We ran r2SCAN, for the best-conducting or the mean polarisation on RhMg2Sr2 (#11) and found that its lowest plasmon energy for the most conductive or the average polarisation is 7.28 eV.

We ran r2SCAN meta-GGA on Bi2AuCu (#164) and found that its formation energy per atom is 0.0 eV per atom.

When LiFeS2 (I-42d) is calculated with r2SCAN+rVV10, averaged at 300 K, the avg. mh* is 1.31 m_e.

We ran HSE06 hybrid DFT on Ni2RbSe3 (#166) and found that its theoretical smallest valence-to-conduction band separation at the same k-point is 1.08 eV.

When ThGe3 (#63) is calculated with r2SCAN+rVV10, the formation energy per atom is -0.5 eV per atom.

We ran HSE06 hybrid DFT on ScZnKS3 (#63) and found that its theoretical smallest valence-to-conduction band separation at the same k-point is 3.25 eV.

We ran r2SCAN meta-GGA on TlLi3 (#225) and found that its highest Γ-point phonon frequency without LO–TO splitting is 349 cm-1, its lowest optical phonon frequency is 183 cm-1 and its root mean square phonon frequency ω_rms is 251 cm-1.

We ran r2SCAN meta-GGA on Li5Na3Si2O8 (#15) and found that its total magnetic moment per atom is 0.0 μ_B/atom.